Formula  Symmetry  Method  Mean atomic volume [Å^3/atom]
CaBi2O4  I4/mmm  r2SCAN+rVV10  16.6
AlCu6Ni7Ge2  Pmmm, no. 47  r²SCAN  11.3